First-principles data

Crystal, System, Theory, Remark, Initial-state O 1s binding-energy shift (relative to its element's mean in the defect-free film) [eV], Initial-state O 1s binding-energy shift (relative to the same atom without the defect) [eV]
amorphous InGaZnO4, "O atom (bonded to 2 In and 1 Ga; 3.88 Å from the defect) at an O vacancy holding one H (charge +1; as H on metal; the missing O was bonded to 1 Ga and 2 Zn; nearest metals Ga at 1.7 Å, Zn at 2.2 Å, Zn at 2.3 Å, Ga at 3.2 Å and Ga at 3.4 Å)", r2SCAN, "not checked against measurements; a learned potential made the glass; without the cell's charged background, about 0.2 eV higher per unit of positive charge; with the core hole its sign may differ", -0.42, 0.10